Simulation summary

1. monoclinic ordered In0.5Ga0.5As0.25Sb0.25P0.5 in Pm, at 0.5 GPa: r2SCAN mean atomic volume 25.4 A^3/atom
2. In3Ga2N5 in I-4m2: PBEsol (remark: doubtful: two programs disagree under PBEsol) enthalpy of formation -0.18 eV/atom